| Formula | Symmetry | Case | Functional | Remark | Electron effective mass [m₀] |
|---|---|---|---|---|---|
| Sr6SiGeO2 | Pmma | +0.8% biaxial strain in the (001) plane | PBE | doubtful: the gap is so narrow that the bands may be inverted | 0.11 |
| Sb₄SSe₃I₄ | Pm, #6 | - | PBE+D3(BJ) | - | 0.32 |
| SrPbZrHfO₆ | I4̄, #82 | - | WC | doubtful | 0.48 |
| CuBiNCl | R3m | - | WC | doubtful: the gap is so narrow that the bands may be inverted | 0.29 |
| strontium lead titanium oxide SrPbTi₂O₆ | Pmm2, #25 | at 12 gigapascals | PBE | doubtful | 0.64 |
| CdZnGa4O8 | F-43m | - | LDA | - | 0.21 |
| hafnium zirconium oxide Hf₃ZrO₈ | C2/m, #12 | -1% biaxial strain parallel to (001) | LDA | - | 0.74 |
| NbSe₂F | P2₁2₁2₁, #19 | - | PBEsol | - | 0.64 |
| W₄S₇Se | P3m1, #156 | - | PBE+D3(BJ) | - | 0.55 |
| scandium indium nitride ScInN₂ | Pmn2₁, #31 | +0.8% axial strain in the [001] direction | r²SCAN | - | 0.35 |
| cubic SrF₂ | - | - | PBE | - | 0.52 |
| indium scandium oxide InSc₃O₆ | Cm, #8 | - | PBEsol | - | 0.57 |
| calcite-type GaBO3 | R-3c | +1% biaxial strain in the (10-10) plane | PBEsol | - | 0.56 |
| BiSbTe₃ | - | atomically thin sheet | LDA | - | 0.09 |
| Pb₄Sb₂S₅Te₂ | R3̄m, #166 | -2.4% strain along [11̄00], no Poisson relaxation | r²SCAN+rVV10 | doubtful | 0.12 |
| InGaAl₂S₅O | P1, #1 | (001) plane strained biaxially by +3%, remaining dimensions unchanged | r²SCAN | - | 0.22 |
| 2H-WSe₂ | - | (0001) plane strained biaxially by -3%, remaining dimensions unchanged | GLLB-SC | - | 0.38 |
| potassium copper titanium nitride KCuTiN₂ | P4̄m2, #115 | -0.5% biaxial strain parallel to (001) | PBEsol | doubtful | 0.45 |
| Cd₃ZnS₂Se₂ | P3m1, #156 | - | mBJ | - | 0.22 |
| hafnium titanium tin oxide HfTiSn₂O₈ | P3m1, #156 | +0.5% axial strain in the [0001] direction | PBE | doubtful | 2.65 |
| cubic perovskite LaAlO₃ | - | -0.5% biaxial strain parallel to (001) | PBE+D3(BJ) | - | 0.55 |
| cesium yttrium silver fluoride Cs₂YAgF₆ | Fm3̄m, #225 | (110) plane strained biaxially by +4.5%, remaining dimensions unchanged | AM05 | - | 0.64 |
| Sc2LuAlO6 | R3 | - | RPBE | doubtful | 2.97 |
| MgHfSi2O7 | C2 | +3% uniaxial strain along [010] | LAK | - | 0.68 |